## monoclinic CsPu2F6 [No. 12]
r2SCAN results
energy of formation: -3.62 eV per atom

## orthorhombic Ca4InSi3 [No. 25]
r2SCAN results
resistivity times mean free path along worst axis: 642 ×10⁻¹⁶ Ω m²

## cubic SrYAgSn [No. 216]
r2SCAN results
unscreened plasma energy of free electrons: 2.96 eV
lowest plasmon: 11.53 eV
sunlight absorbed by an opaque piece: 48 %
daylight through a 10 nm film: 26 %
mean interband ε2 from 800 to 2500 nm: 19

## trigonal Mn2Ru(CN)6 [No. 162]
r2SCAN results
distance to the next valence band of its spin: 0.00 eV

## rhombohedral Zr2WAl3 [No. 166]
r2SCAN results
field gradient Vzz (Al): -3.30 ×10²¹ V/m²
field gradient's asymmetry (Al): 0.01
quadrupole coupling size (Al): 11.7 MHz
highest NQR line (Al): 3.51 MHz

## orthorhombic ScAm2TaO7 [No. 74]
r2SCAN results
hole mass (along b): 1.1 m_e
hole mass (along c): 2.8 m_e
hole mass (along a): 4.1 m_e

## Ca2Rh6B [Fm-3m]
r2SCAN results
interband ε2 (3 eV): 7.9
interband ε2 (5 eV): 7.3

## orthorhombic Sr2ZnBiSb [No. 36]
r2SCAN+rVV10 results
nearest neighbours (Zn–Bi): 2.82 Å
nearest neighbours (Zn–Sb): 2.84 Å
nearest neighbours (Sr–Bi): 3.26 Å

## tetragonal Ca4MgAg [No. 123]
r2SCAN results
mean Bader basin volume (Ca): 21.1 Å³
mean Bader basin volume (Mg): 63.9 Å³
mean Bader basin volume (Ag): 49.4 Å³

## rhombohedral Rb2CaHf3O8 [No. 160]
r2SCAN results
computed band gap: 4.53 eV

## tetragonal YScMg6 [No. 123]
r2SCAN results
net moment: 0.00 μB per atom

## tetragonal ScFeNiSi2 [No. 119]
r2SCAN results
mean Bader charge (Sc): 1.64 e
mean Bader charge (Fe): -0.40 e
mean Bader charge (Ni): -0.70 e
mean Bader charge (Si): -0.27 e